HSE06 (relaxed in HSE06) run on an O vacancy holding one H in amorphous In-Hf oxide (In:Hf = 5:1), mean over sites, Fermi level at the conduction band minimum, against ½O2 and ½H2 (remark: a learned potential made the glass; not checked against measurements; some of its traps are shallow in r2SCAN, and may ionise in a larger cell) finished: energy of formation for charge state -1 = 4.36 eV